DFT results

Formula, Symmetry, System, Theory, Remark, Result
Co2V2O7, C2/m, "(0 1 0) surface, d_slab = 8.5 Å", HSE, -, ionization potential 7.21 eV
Rh2In3, P-3m1, -, r²SCAN, -, lattice constant a 4.488 Å; lattice constant c 5.493 Å; density 9.536 g/cm³; mean distance to the nearest neighbour 2.723 Å; shortest distance between two atoms 2.719 Å
Cs2MnCl6, Fm-3m, "(1 1 0) surface, d_slab = 14.3 Å", WC, doubtful: it includes the strain energy of another functional's geometry, surface energy 0.14 J/m²
Ag5Cu3, I4mm, "(100) surface, 5.9 Å film", GGA-PBEsol, -, computed band gap 0.00 eV
SrMgIn3, I-4m2, -, vdW-DF-C09, -, density of states within about 0.4 eV of the Fermi level 0.285 states/eV per atom
TaNi5, C2/m, "(1 1 0) surface, d_slab = 12.8 Å", HSE, doubtful: it includes the strain energy of another functional's geometry, surface energy 2.57 J/m²
La18Ir3Co2Ni, P-1, -, r²SCAN, -, formation energy -0.25 eV per atom
SrMg2PtSi, I4mm, "(100) surface, 6.6 Å film", r²SCAN, -, density of states within about 0.2 eV of the Fermi level 0.571 states/eV per atom